Simulation summary

BeSiP2 in Amm2 by HSE06 hybrid DFT (remark: doubtful) → mh* (harmonic average over directions) 0.463 m_e
InGa5AsP5 in P3m1 by PET-MAD-S 1.6 (machine-learned potential) (remark: without LO-TO splitting) → highest Γ-point phonon frequency 382 cm-1
ZrPt8 in I4/mmm by BEEF-vdW → theoretical band gap 0.00 eV
NbRh in Pmma by RPA@r2SCAN → ΔEf -0.41 eV/atom
YbRuSe3 in Pnma by DFT (PBEsol) → theoretical band gap 0.00 eV
Mg2Sc2O5 in P63/mmc by r2SCAN meta-GGA → electron effective mass 0.78 m_e
delafossite AgAlO2 in R-3m by HLE16 → onset of the high-absorption region (α ≥ 10/μm) 3.743 eV, R at 589 nm 12.46 %, real refractive index (589 nm) 2.091, k (589 nm) 0.000, real refractive index (193 nm) 1.235, k (193 nm) 1.028
Cr2Ru in Fd-3m, at p = 4.5 GPa by CHGNet 0.3.0 (machine-learned potential) → atomic volume 12.1 Å³/atom
YPdCd in P-62m by PET-MAD-S 1.6 (machine-learned potential) → atomic volume 21.6 Å³/atom
LaSc3Co4Ge2Si2 in I4mm, under biaxial strain of -1% in the (001) plane by r2SCAN meta-GGA → lattice parameter a 5.395 Å, lattice constant c 13.89 Å, D_calc 5.838 g/cm3, average distance from each atom to its closest neighbor 2.469 Å, d_min(Si–first shell) 2.287 Å, longest Si bond length in the first coordination shell 2.307 Å
MnCu3 in Pm-3m by SevenNet-l3i5 (machine-learned potential) (remark: not the ground state) → polycrystalline longitudinal sound velocity 4.753 km s⁻¹, vt (polycrystal) 2.220 km s⁻¹, ΘD (elastic) 320.1 K
ordered Rb0.5Na0.5BaP in P-4m2 by AM05 → ΔEf -0.64 eV/atom
CoSn2 in I4/mcm, +0.8% biaxial strain in the (100) plane by DFT (PBEsol) → theoretical band gap 0.00 eV
CsScSSe in R3m by DFT (PBEsol) → B0 47 GPa
W2TiMoTe8 in P3m1 by rev-vdW-DF2 → ΔEf -0.21 eV/atom
Be2Zn2STe3 in Pmm2 by PBEsol+U → electron effective mass 0.34 m_e
Sc2S3 in Fddd, at p = 0.5 GPa by HSE06 hybrid DFT (remark: doubtful) → electron effective mass 0.45 m_e
CoNiSi4 in Pmmn, under biaxial strain of +1.5% in the (100) plane by r2SCAN meta-GGA → D(E) averaged from about 0.4 eV below to about 0.4 eV above EF 0.186 states/eV per atom, E_strained − E_unstrained 5.485 meV atom⁻¹, ⟨σ∥⟩ (tension positive) 4.731 GPa
TiPt9Cu2 in I4/mmm, I4/mmm-type order, 67% pairs of dissimilar atoms by r2SCAN meta-GGA → D_calc 18.20 g/cm3, average distance from each atom to its closest neighbor 2.721 Å, lattice parameter a 5.508 Å, lattice constant c 23.21 Å
Co2PdFe4 in I4mm by PBEsol+DMFT → highest long-lived on-site d-electron moment in the paramagnetic (PM) phase 2.497 μB, maximum short-time (τ = 0) d-shell moment 2.744 μB
CaIn2O4 in I4/mmm by HSE06 hybrid DFT → theoretical band gap 1.90 eV; vs experiment: CaIn2O4 (Pnma): band gap = 3.2 eV (powder, approximate, RuO2-loaded photocatalyst)
Cd8SeS3Te4 in Pm, at 4 GPa by HSE12s → theoretical Eg (direct) 0.977 eV
MnFePd3Ni3 in C2/m by DFT (PBEsol) → ΔEf -0.07 eV/atom
C3H3IN2O3 in P21/m by rVV10 → atomic volume 12.7 Å³/atom